Calculated properties

trigonal Hf$_3$STe$_5$ (No. 156) by DFT-LDA -> density of states within about 0.2 eV of the Fermi level 0.269 states/eV per atom
tetragonal intermetallic U$_2$Co$_2$Ga (No. 127) by DFT-LDA (remark: doubtful) -> density of states within about 0.2 eV of the Fermi level 1.549 states/eV per atom
monoclinic cadmium mercury sulfide CdHg$_3$S$_4$ (No. 7) by rMS-RPBEl (remark: doubtful: it includes the strain energy of another functional's geometry) -> energy of formation -0.18 eV per atom
Hf3Co6B3Si2Ge (Fmm2), -2.25% biaxial strain in the (001) plane by DFT (PBEsol) -> density of states within about 0.4 eV of the Fermi level 0.537 states/eV per atom, energy relative to the unstrained cell 15.38 meV/atom, mean in-plane stress, positive in tension -9.696 GPa
trigonal Sr$_2$CN$_2$F$_2$ (No. 164) by DFT (PBEsol) -> energy of formation -2.23 eV per atom
BAlN2 (Pca21) by DFT (PBEsol) -> hole mass (harmonic mean over directions) 0.656 m_e
trigonal Sn$_4$TeS$_7$ (No. 156), -1.5% (0001) biaxial strain by rVV10 -> mean electron mass 0.43 electron masses
trigonal indium gallium aluminum nitride In$_6$GaAlN$_8$ (No. 156), -1.2% (0001) biaxial strain by r2SCAN meta-GGA -> mean electron mass 0.09 electron masses
monoclinic intermetallic In$_3$Y$_4$Fe$_2$ (No. 10) by r2SCAN meta-GGA -> density 6.313 g/cm³, mean distance to the nearest neighbour 2.782 Å, lattice constant a 7.367 Å, lattice constant b 3.686 Å, lattice constant c 8.235 Å, β of the conventional cell 107.2 °
rhombohedral intermetallic VPt$_2$Al$_4$ (No. 166), +3% axial strain in the [1$\bar{1}$00] direction by r2SCAN meta-GGA (remark: not the ground state) -> calculated band gap 0.00 eV
cubic tin nickel sulfide SnNi$_3$S$_4$ (No. 215) by r2SCAN meta-GGA -> volume 17.3 Å³ per atom
cubic potassium manganese chloride by r2SCAN+rVV10 -> hole mass (harmonic mean over directions) 1.229 m_e, largest spin moment on one atom 4.463 μB [lab value: KMnCl3 (α, Pnma): ordered moment = 4.6 μB (for Mn)]
α-cristobalite germanium dioxide (No. 92) by HSE06 hybrid DFT (remark: doubtful: two programs disagree under PBEsol) -> Poisson's ratio (Hill average) 0.021 [lab value: GeO2 (amorphous): Poisson's ratio = 0.192]
trigonal copper gallium aluminum oxide Cu$_2$GaAlO$_4$ (No. 164), +1.6% (0001) biaxial strain by PET-MAD-S 1.6 (machine-learned potential) -> volume 10.7 Å³ per atom
monoclinic C$_{22}$H$_{18}$B$_2$ (No. 14), pressurized to 8 GPa by rVV10 (remark: doubtful) -> hole mass (harmonic mean over directions) 2.070 m_e
orthorhombic intermetallic La$_2$AgAuGa$_4$ (No. 38) by r2SCAN meta-GGA -> density of states within about 0.2 eV of the Fermi level 0.360 states/eV per atom